Calculations on chlorine replacing carbon in B4C (space group Cm) (on the 2a site with 4 B neighbours at a mean 1.56 Å) with r2SCAN yield a Cl local moment for q = 0 (PAW sphere) of 0.00 Bohr magnetons and a Cl local moment for q = -2 (PAW sphere) of 0.00 Bohr magnetons.